We ran MACE-MPA-0 (machine-learned potential) on tetragonal LuAgO in P4/nmm and found that its volume per atom is 17.4 Å³/atom. We ran r2SCAN+D3(BJ) on trigonal ZrPtSe2Te2 in P3m1 (uniaxial [11-20] strain of +1.5%) and found that its volume per atom is 25.9 Å³/atom. When orthorhombic WNbSiGe in Pmm2 is calculated with PBEsol, the volume per atom is 15.7 Å³/atom. When orthorhombic BaPb3Se4 in Cmmm is calculated with PBEsol, the volume per atom is 30.1 Å³/atom. When tetragonal ScAlN2 in P4/mmm (+1.2% (001) biaxial strain) is calculated with SCAN, the volume per atom is 10.2 Å³/atom. When PbCd5S6 in R3 is calculated with SevenNet-0 (machine-learned potential), the volume per atom is 27.6 Å³/atom. When Y6P3TeSe2 in C2/m is calculated with vdW-DF3-opt1, the volume per atom is 23.6 Å³/atom. When monoclinic La2AgAuIn2Ga4 in C2 is calculated with SevenNet-0 (machine-learned potential), the volume per atom is 22.8 Å³/atom.